| compound | functional | remark | adatom-surface atom exchange rate per path at 25 °C [s⁻¹] | adatom-surface atom exchange rate per path at 100 °C [s⁻¹] | adatom-surface atom exchange rate per path at 250 °C [s⁻¹] | adatom-surface atom exchange rate per path at 400 °C [s⁻¹] |
|---|---|---|---|---|---|---|
| a single Ru adatom on Cu(111) with Bi in a quarter of its top layer | transition-state theory on r²SCAN+rVV10 | not checked against measurements; the adatom is metastable, as it's lower once it enters or rearranges the surface; functionals disagree on its spin; the added element's arrangement is assumed; the prefactor is assumed, and may be tenfold off | 0.00065 | 0.88 | 3300 | 320000 |